* hexagonal Ti2GaN (space group P63/mmc), Pb atom occupying a Ti lattice site (Pb_Ti), 6.25% Pb: r²SCAN DOS within ~0.4 eV of E_F 0.432 states/eV per atom
* monoclinic Hf3SnSe6Te2 (space group Cm), free-standing 2D crystal, 1 layer: HSE06+D3(BJ) (remark: doubtful) vacuum work function 5.6 eV